Computed values

We ran AM05 on rhombohedral F6NiPd in No. 148 (spin-parallel state) and found that its largest single-site spin moment (m_max) is 1.524 μB.